Simulation summary

Crystal; Case; Functional; Remark; Zero-point correction to the activation barrier (from the adsorbed state) [eV]; Zero-point correction to the transition-state energy (relative to the separated reactants) [eV]; Zero-point correction to the adsorption energy before reaction [eV]
chlorinated (-111) facet of m-HfO2 carrying 9.2 Cl per square nanometre; ligand transfer Cl* + Zn(CH3)2 → CH3* + ZnCl(CH3), which hands CH3 to a top Hf atom (originally bonded to 4 O and 3 Cl), 1.31 nm² supercell; r²SCAN+rVV10; includes the strain of a crowded layer; 0.01; 0.05; 0.04